r2SCAN gives the point defect Li_In in α′-Ag3In (1 out of 8) a density of states within about 0.4 eV of the Fermi level of 0.277 states/eV per atom.
r2SCAN+SOC predicts that the point defect Pt_Au (site 2 of 3) in Au6Si [P4/mmm] (1 out of 24) has a density of states within about 0.4 eV of the Fermi level of 0.337 states/eV per atom.
rVV10 predicts that the point defect Mo_Nb (site 1 of 2) in NbS3-I [P-1] (1 out of 8) has a density of states within about 0.4 eV of the Fermi level of 0.235 states/eV per atom.
PBEsol gives the point defect In_Ge in YGe [Pnma] (1 out of 16) a density of states within about 0.4 eV of the Fermi level of 0.514 states/eV per atom.
HSE06 gives LiGa23Ge3 [C2] a density of states within about 0.4 eV of the Fermi level of 0.339 states/eV per atom.
rev-vdW-DF2 gives the point defect Ga_Zn in Ba3Mg2Zn [P4/mmm] (1 out of 4) a density of states within about 0.4 eV of the Fermi level of 0.910 states/eV per atom.
v2-sregTM gives the neutral point defect Pt_Ni (next to 6 Ni and 6 Pt) in NiPt [P2/m] (cell size N_atoms = 36) a density of states within about 0.4 eV of the Fermi level of 1.165 states/eV per atom, a spin polarisation near the Fermi level of -43.52 %, a net spin moment of the cell of 18.85 μB and a largest spin moment on one atom of 0.836 μB.
PBEsol predicts that CrPt6Ga [P4/mmm] has a density of states within about 0.4 eV of the Fermi level of 0.916 states/eV per atom, a spin polarisation near the Fermi level of 44.75 % and a largest spin moment on one atom of 2.558 μB.
r2SCAN gives Co substituting for Ir in Hf2MnIr [Fm-3m] (1 in 8) a density of states within about 0.4 eV of the Fermi level of 0.258 states/eV per atom, a spin polarisation near the Fermi level of 21.86 %, a net spin moment of the cell of 1.248 μB and a largest spin moment on one atom of 1.402 μB.
SOGGA predicts that Li substituting for Ag (12-fold site) in Sr2Pt5Ag5 [Pmmm] (1 in 10) has a density of states within about 0.4 eV of the Fermi level of 0.391 states/eV per atom.
SOGGA gives the neutral point defect Vac_Si (next to 5 Nb, 3 Si and 2 Ta) in Ta2Nb4Si5 [C2/c] (cell size N_atoms = 44) a density of states within about 0.4 eV of the Fermi level of 0.503 states/eV per atom.
LDA (VWN) gives CuSn4 [Ccce] a density of states within about 0.4 eV of the Fermi level of 0.446 states/eV per atom.